DFT results

Calculations on Na₃SbSe₃S (space group R3m, rhombohedral) with DFT-PBE yield an average electron effective mass of 0.63 mₑ.